Computed values

1. densified amorphous SiO2, one He atom, at one cell's lowest site, centred 2.64 Å from the nearest atom of the undisturbed glass, closest contact He to O 2.68 Å: r2SCAN on r2SCAN+rVV10 geometries (remark: not checked against measurements; the glass is a bond-switching model) solution energy (from the free gas, negative if bound) 0.06 eV
2. Al3Sc (Pm-3m), S trapped at a vacancy of Al, S next to 8 Al and 4 Sc, including the vacancy's formation, S taken from H2S with release of H2, removed Al referred to the pure element: RPBE on rescaled r2SCAN geometries (remark: not checked against measurements) solution energy (without zero-point energy) 1.01 eV, solution energy (with zero-point energy from r2SCAN) 0.91 eV
3. Mo2C (#60), Co_Mo, rich conditions defined by equilibrium with the elemental solids or by vacancy formation energies falling to zero, other intermetallic or compound phases disregarded: DFT (r2SCAN) (remark: not checked against measurements) solution energy (Mo-rich, Co from bulk Co) 1.25 eV, solution energy (C-rich, Co from bulk Co) 0.99 eV
4. an extra Bi atom in amorphous Al2O3, charge +3, Fermi level at mid-gap, mean over cells' lowest sites: DD-PBE0 on r2SCAN geometries (remark: not checked against measurements; a learned potential made the glass; the glass settled further in some cells) solution energy (against a free Bi atom) 0.22 eV
5. interstitial Ba atom in amorphous hydrogenated silicon nitride, a-SiN:H, containing 20 at.% H, net charge +1, Fermi energy at midgap, cell average over ground-state sites: DD-PBE0 on r2SCAN geometries (remark: not checked against measurements; the glass is a bond-switching model; charge or spin leaves the guest in some cells) solution energy (against a free Ba atom) -2.98 eV
6. Si4O5N2 in non-crystalline form, one Kr atom, lowest-energy site in one cell, centered 2.86 Å from the nearest atom of the pristine glass, shortest contact Kr–O 2.96 Å: PBE0-D3(BJ) on r2SCAN+rVV10 geometries (remark: not checked against measurements; a learned potential made the glass) solution energy (from the free gas, negative if bound) 0.04 eV
7. Si32P4O74 model of phosphosilicate glass with one phosphorus atom per eight silicon atoms, one H2O molecule, lowest-energy site in one cell, centered 2.3 Å from the nearest atom of the pristine glass, shortest contact H–O 2.00 Å: r2SCAN+rVV10 (remark: not checked against measurements; the glass is a bond-switching model) solution energy (from the free gas, negative if bound) -0.61 eV, zero-point correction to the solution energy 0.13 eV
8. additional Rb atom in organosilicate glass (SiCOH) with a 25% fraction of CH2 bridging groups, net charge +1, Fermi energy at midgap, cell average over ground-state sites: DFT (r2SCAN) (remark: not checked against measurements; the glass is a bond-switching model) solution energy (against bulk Rb) -1.64 eV, solution energy (against a free Rb atom) -2.38 eV
9. Ga_i in amorphous AlN, net charge +3, Fermi energy at midgap, cell average over ground-state sites: r2SCAN+rVV10 on r2SCAN geometries (remark: not checked against measurements; a learned potential made the glass) solution energy (against bulk Ga) 2.19 eV, solution energy (against a free Ga atom) -0.84 eV
10. Mo (#229), F_i, minimum-energy position, CN = 4 (F–Mo), via dissociation of HF into dissolved F and free H2: PBEsol on rescaled r2SCAN geometries (remark: not checked against measurements) solution energy (without zero-point energy) 4.48 eV, solution energy (with zero-point energy from r2SCAN) 4.45 eV
11. organosilicate glass (SiCOH) with 25% of its bridges as Si-CH2-Si (Si32C16O48H32 model), one H2 molecule, most stable site in a single supercell, center 2.73 Å from the nearest unperturbed host atom, shortest guest–host distance d(H–H) = 2.65 Å: PBE0-D3(BJ) on r2SCAN+rVV10 geometries (remark: not checked against measurements; the glass is a bond-switching model) solution energy (from the free gas, negative if bound) -0.14 eV
12. NbC (#225), Mo_Nb, rich conditions defined by equilibrium with the elemental solids or by vacancy formation energies falling to zero, other intermetallic or compound phases disregarded: DFT (r2SCAN) (remark: not checked against measurements) solution energy (Nb-rich, Mo from bulk Mo) 0.26 eV, solution energy (C-rich, Mo from bulk Mo) 0.20 eV
13. an extra Na atom in amorphous TiO2, charge +1, Fermi level at mid-gap, mean over cells' lowest sites: r2SCAN+rVV10 on r2SCAN geometries (remark: not checked against measurements; a learned potential made the glass) solution energy (against bulk Na) -3.50 eV, solution energy (against a free Na atom) -4.64 eV
14. NiAl (Pm-3m), Ar trapped at a vacancy of Al, Ar next to 8 Ni and 6 Al, including the vacancy's formation, Ar taken from Ar gas, removed Al referred to the pure element: PBEsol on rescaled r2SCAN geometries (remark: not checked against measurements) solution energy (without zero-point energy) 7.88 eV, solution energy (with zero-point energy from r2SCAN) 7.91 eV
15. an extra Ru atom in organosilicate glass (SiCOH) with CH2 as a quarter of its bridges, charge +1, Fermi level at mid-gap, mean over cells' lowest sites: HSE06 on r2SCAN geometries (remark: not checked against measurements; the glass is a bond-switching model) solution energy (against a free Ru atom) -0.98 eV
16. Al2Cu (#140), Ru_Cu, rich conditions defined by equilibrium with the elemental solids or by vacancy formation energies falling to zero, other intermetallic or compound phases disregarded: RPBE on r2SCAN geometries (remark: not checked against measurements) solution energy (Cu-rich, Ru from bulk Ru) -0.85 eV, solution energy (Al-rich, Ru from bulk Ru) -1.30 eV
17. TiAl3 (I4/mmm), Mo on Al's site, the lowest of the inequivalent sites: optB86b-vdW on r2SCAN geometries (remark: not checked against measurements) solution energy (against bulk Mo and bulk Al) 0.95 eV
18. HfN (#225), H trapped at a vacancy of N, hydrogen absorbed from gaseous H2 at a site bordered by 6 Hf, counting the cost of creating the vacancy by moving one N to its elemental phase: DFT (r2SCAN) (remark: not checked against measurements) solution energy (without zero-point energy) 3.06 eV, solution energy (with zero-point energy) 3.06 eV
19. Pt (#225), C_i, minimum-energy position, CN = 4 (C–Pt), via dissociation of CH4 into dissolved C and free H2: r2SCAN+rVV10 on rescaled r2SCAN geometries (remark: the same calculation in r2SCAN missed its lab check on heats of solution; run without spin, though r2SCAN would give the crystal moments) solution energy (without zero-point energy) 2.92 eV, solution energy (with zero-point energy from r2SCAN) 2.38 eV
20. a-C:H (36 at.% H, C96H54), one NH3 molecule, most stable site in a single supercell, center 2.67 Å from the nearest unperturbed host atom, shortest guest–host distance d(H–H) = 2.36 Å: r2SCAN+rVV10 (remark: not checked against measurements; the glass is a bond-switching model; for the intact gas, which may also react with the glass) solution energy (from the free gas, negative if bound) -0.48 eV, zero-point correction to the solution energy 0.04 eV
21. Nb2O5 in non-crystalline form, one Ar atom, lowest-energy site in one cell, centered 2.73 Å from the nearest atom of the pristine glass, shortest contact Ar–O 2.88 Å: r2SCAN on r2SCAN+rVV10 geometries (remark: not checked against measurements; a learned potential made the glass) solution energy (from the free gas, negative if bound) 0.35 eV
22. interstitial Li in low-density vitreous SiO2, net charge +1, Fermi energy at midgap, cell average over ground-state sites: r2SCAN+rVV10 on r2SCAN geometries (remark: not checked against measurements; the glass is a bond-switching model) solution energy (against bulk Li) -1.75 eV, solution energy (against a free Li atom) -3.37 eV
23. BPSG with an atomic ratio B:P:Si = 3:2:14 (modeled as Si28B6P4O75), one Ne atom, lowest-energy site in one cell, centered 3.05 Å from the nearest atom of the pristine glass, shortest contact Ne–O 3.05 Å: PBE0-D3(BJ) on r2SCAN+rVV10 geometries (remark: not checked against measurements; the glass is a bond-switching model) solution energy (from the free gas, negative if bound) -0.10 eV
24. Rh (#225), F trapped at a vacancy, F neighboring 9 Rh, incl. vacancy formation, μ_F from HF with H2 as product: RPBE on rescaled r2SCAN geometries (remark: not checked against measurements) solution energy (without zero-point energy) 4.03 eV, solution energy (with zero-point energy from r2SCAN) 3.95 eV
25. hydrogenated amorphous silicon, with 10% H (modelled as H12Si108), one CO2 molecule, at one cell's lowest site, centred 2.36 Å from the nearest atom of the undisturbed glass, closest contact O to H 2.32 Å: r2SCAN+rVV10 (remark: not checked against measurements; a learned potential made the glass; for the intact gas, which may also react with the glass) solution energy (from the free gas, negative if bound) -0.25 eV, zero-point correction to the solution energy 0.02 eV
26. RuSi (#221), C trapped at a vacancy of Si, vacancy creation plus C insertion beside 1 Si and 4 Ru, CH4 dissociating to supply C and give off H2, removed Si at the pure element's chemical potential: RPBE on rescaled r2SCAN geometries (remark: not checked against measurements) solution energy (without zero-point energy) 4.29 eV, solution energy (with zero-point energy from r2SCAN) 3.76 eV
27. NiSi (#62), Co_Si: RPBE on r2SCAN geometries (remark: not checked against measurements) solution energy (against bulk Co and bulk Si) 1.61 eV
28. interstitially incorporated Li in H-containing amorphous SiOCN (11% H), net charge +1, Fermi energy at midgap, cell average over ground-state sites: r2SCAN+rVV10 on r2SCAN geometries (remark: not checked against measurements; the glass is a bond-switching model) solution energy (against bulk Li) -1.39 eV, solution energy (against a free Li atom) -3.01 eV
29. interstitial Ba in organosilicate glass (SiCOH) with a methyl-to-Si ratio of 1, net charge +1, Fermi energy at midgap, cell average over ground-state sites: DD-PBE0 on r2SCAN geometries (remark: not checked against measurements; the glass is a bond-switching model) solution energy (against a free Ba atom) -2.19 eV
30. porous organosilicate glass (SiCOH) with two methyl groups to three Si (modelled as Si27C18O45H54), one CO molecule, at one cell's lowest site, centred 2.81 Å from the nearest atom of the undisturbed glass, closest contact C to H 2.84 Å: r2SCAN on r2SCAN+rVV10 geometries (remark: not checked against measurements; the glass is a bond-switching model) solution energy (from the free gas, negative if bound) -0.07 eV
31. one Ba atom dissolved in the fluorosilicate dielectric (SiOF) with 7% F, net charge +2, Fermi energy at midgap, cell average over ground-state sites: HSE06 on r2SCAN geometries (remark: not checked against measurements; the glass is a bond-switching model) solution energy (against a free Ba atom) -4.93 eV
32. Zr (#194), Ag_Zr: RPBE on r2SCAN geometries (remark: not checked against measurements) solution energy (against bulk Ag) 0.16 eV